crystal	space group	functional	volume [Å³/atom]
SrBaS12	C2	LDA	23.0